Calculated properties

Task: estimate the LDA on r2SCAN+rVV10 geometries result for a free-standing (100) film of 6 cation layers cut from antipolar orthorhombic (Pbca) Hf0.5Zr0.5O2 (indexed on a 10.0 × 5.2 × 5.1 Å cell, Hf and Zr in alternate planes, with 1 NH3 taken up on each face per 27 Å² cell) (remark: not checked against measurements).
Answer: surface energy (mean of both faces, relative to the crystal and free NH3 at 0 K) 0.9 J/m2, energy relative to the bulk monoclinic (P21/c) phase and free NH3 at 0 K 281.6 meV per cation and energy of the crystal that it was cut from relative to the bulk monoclinic (P21/c) phase 26.8 meV per cation